Calculations on Se as a dilute alloying solute in alpha-Ta₃Ge with r2SCAN (remark: it replaces Ge) yield a dissolution energy at saturation of 0.76 eV and a volume difference relative to the pure host of -0.9 Å³ per solute atom.

Calculations on Sm replacing La in monoclinic LaY₇O₁₂ (C2/c, #15) with r2SCAN with HSE06 band edges (remark: 4f levels left out) yield a (0/-1) acceptor level above the valence band of 5.23 eV and a (0/-1) acceptor level below the conduction band of 0.34 eV.

Calculations on the (110) surface of cubic Zn₄TeSe₃ (P4̄3m, #215) (terminated by Zn₂TeSe over Zn₂Se₂, from the bulk band edges) with HSE06 yield a CBM depth below vacuum of 3.95 eV.

With r2SCAN+rVV10 with HSE06 band edges, we obtain for Zn replacing Ge in rhombohedral GeTe (at the allowed chemical potentials that minimize its formation energy) (remark: further charges may be stable) a formation energy at the VBM for charge state 0 of 0.62 eV and a formation energy at the VBM for charge state -1 of 1.37 eV.

Calculations on the (100) surface of ScPt2In (Fm-3m) (ending in 2 Pt over ScIn) with r2SCAN yield a work function Φ of 5.13 eV.

Calculations on Si replacing B in cubic BAs (F4̄3m, #216) (at the allowed chemical potentials that minimize its formation energy) with r2SCAN with HSE06 band edges (remark: further charges may be stable) yield a formation energy (E_F = E_g/2) of 1.83 eV.

With r2SCAN, we obtain for a pair made of C replacing O and Li at an interstitial site in m-HfO₂ (remark: the host may rearrange around C_O–Li_i(+7); C_O–Li_i(+7) may not be converged; the host may rearrange around C_O(+6); C_O(+6) may not be converged) a binding energy E_b (isolated defects minus complex) for C_{O}⁺⁶ + Liᵢ⁺¹ ⇌ (C_{O}-Liᵢ)⁺⁷ of -0.89 eV.

Calculations on Mg on Cu's site in LiCuO (I4/mmm) (in the growth that favours it most) with r2SCAN with HSE06 band edges yield a formation energy at the VBM for charge state +1 of 1.67 eV, a formation energy at the VBM for charge state 0 of 3.50 eV and a formation energy at the VBM for charge state -1 of 6.00 eV.

Calculations on the (0001) surface of rhombohedral Zn₂P₂Se₆ (R3̄, #148) (terminated by 3 Se over P, from the bulk band edges) with HSE06 yield an ionization potential (IP) of 6.13 eV.

With r2SCAN, we obtain for the (102) surface of Sr2Sc2(B2O5)(BO3)2 (P-1) (ending in O over O and 2 O, from the bulk band edges) an ionization potential (IP) of 6.13 eV.

With r2SCAN, we obtain for the (10-10) surface of TmCuSi (P63/mmc) (ending in half a plane of Tm over CuSi) a mean in-plane tensile surface stress of -0.3 N/m.

With r2SCAN, we obtain for the (001) surface of TaCoB2 (Pnma) (ending in B over Ta) a work function Φ of 4.81 eV.